Calculated properties

When NaNi2SbO4 [P4/nmm] is calculated with r2SCAN, the highest spin moment of any atom is 1.340 μB.
We ran r2SCAN on NbMoO5 [I4mm] and found that its density of states within about 0.2 eV of the Fermi energy is 0.279 states/eV per atom.
When ordered GaSe0.25S0.75 [P3m1] (+0.8% biaxial strain in the (0001) plane) is calculated with PBE+D3(BJ), the theoretical smallest direct gap is 1.151 eV.
We ran r2SCAN on LiMnBiF6 [P321] and found that its magnetic moment per atom is 0.6 μ_B/atom.
We ran PBE on BaPbTi2O6 [Amm2] (-1.5% biaxial strain in the (001) plane) and found that its average electron effective mass is 0.83 m_e.
When ordered Sc0.6Al0.4N [Immm] is calculated with PBEsol, the harmonic average of the effective mass of holes over crystal directions is 0.390 m_e.
When cubic perovskite CsCdF3 (+1% biaxial strain in the (001) plane) is calculated with r2SCAN, the average electron effective mass is 0.42 m_e.
When TiTaTe4 [P-3m1] is calculated with rev-vdW-DF2, the density of states within about 0.2 eV of the Fermi energy is 0.620 states/eV per atom.
When ordered Mg0.5Zn0.5O [P3m1] (P3m1 order with 50% unlike pairs) is calculated with SevenNet-0 (machine-learned potential), the total energy minus that of the P3m1 configuration in which 33% of pairs are unlike is -2.235 meV/atom.
When LaLuAl2O6 [P2_1/c] is calculated with r2SCAN, the average electron effective mass is 1.46 m_e.
When CaMgRb2F6 [Fm-3m] (+1% uniaxial strain along [001]) is calculated with LAK, the theoretical smallest direct gap is 7.465 eV.
When SrLaInO4 [I4mm] is calculated with r2SCAN, the average electron effective mass is 0.73 m_e.
When HfZr2TiN4 [P4mm] is calculated with MACE-MPA-0 (machine-learned potential), the B_0 is 263 GPa.
We ran PBEsol on ordered Cd0.2Mg0.8O [I-4m2] (-2.4% biaxial strain in the (001) plane, other dimensions held) and found that its average electron effective mass is 0.36 m_e.
We ran PET-MAD-S 1.6 (machine-learned potential) on a nanosheet of GeSb2S4 (+1% biaxial strain in its plane) and found that its strain-induced change in total energy is 0.919 meV/atom and its avg. in-plane σ_2D (tension > 0) is 0.777 N/m.
Experimentally, CaF2 (Fm-3m) has a band gap of 12.0 eV (approximate value). When CaF2 [P4/mmm] is calculated with HSE06@PBE, the theoretical VBM–CBM gap is 7.8 eV.
When ordered Mo0.5W0.5O3 [P4mm] (+1.2% biaxial strain in the (110) plane) is calculated with PBEsol (remark: doubtful: the cells may differ in a second way, such as a distortion that only some of them made, so their differences needn't come from the stated change), the mean nearest-neighbor separation is 1.815 angstrom and the d_max from Mo to its first coordination shell is 1.931 angstrom.
When ordered Cd0.5Hg0.5Cl2 [C2/m] is calculated with PBE+D3(BJ), the theoretical VBM–CBM gap is 2.3 eV.
We ran MACE-MPA-0 (machine-learned potential) on ordered W0.375Mo0.625N [P-6m2] (-1.5% biaxial strain in the (0001) plane) and found that its cell volume per atom is 10 Å3/atom.
When SnPt2S6 [P-31m] (+2% biaxial strain in the (0001) plane) is calculated with PBE+D3(BJ) (remark: without LO-TO splitting), the maximum zone-center phonon frequency (no LO-TO splitting) is 323 1/cm.
When InGa3AlAs5 [C2] (C2 order with 40% unlike pairs) is calculated with LDA (remark: doubtful: it includes the strain energy of another functional's geometry), the total energy minus that of the Imm2 configuration in which 40% of pairs are unlike is -2.349 meV/atom.
When FeCo2NiB4 [Pm] is calculated with PET-OMat-S (machine-learned potential), the cell volume per atom is 8 Å3/atom.
When CsErSe4 [P4/nbm] is calculated with SevenNet-l3i5 (machine-learned potential) (remark: not the ground state), the cell volume per atom is 30 Å3/atom.
We ran rev-vdW-DF2 on MnI2 [C2/m] and found that its cell volume per atom is 33 Å3/atom.
We ran PBE on NaAgTe [Pnma] (at 8 GPa) and found that its average electron effective mass is 0.11 m_e.
When CdGeAs2 (I-42d) is measured, the density is 5.6 g/cm³ (crystalline state). We ran PBE on CdGeAs2 [Aem2] and found that its ρ is 5.253 g/cm³, its mean nearest-neighbor separation is 2.503 angstrom, its a is 8.510 angstrom, its b-axis lattice constant is 8.485 angstrom and its c-axis length is 11.73 angstrom.
We ran PBE+D3(BJ) on ordered WSe0.5Te1.5 [Pm] and found that its density of states within about 0.4 eV of the Fermi energy is 0.290 states/eV per atom.
We ran PBEsol on Li2Sr6SbAsO12 [R-3] (+1.6% biaxial strain in the (11-20) plane, other dimensions held) and found that its average electron effective mass is 0.42 m_e.
We ran HSE06@PBE on BiInS2Te [Imm2] and found that its theoretical smallest direct gap is 1.951 eV.
We ran MACE-MPA-0 (machine-learned potential) on ordered Sn0.5Si0.5O2 [P-42_1m] and found that its elastic constant C44 is 129.3 GPa.
When body-centered cubic Si [Im-3m] is calculated with SCC-DFTB (tight binding), the ΔE relative to Pm-3m is 416.9 meV/atom.
When Zr2InN2 [I4/mmm] (at 2 GPa) is calculated with PBEsol (remark: without LO-TO splitting), the maximum zone-center phonon frequency (no LO-TO splitting) is 582 1/cm.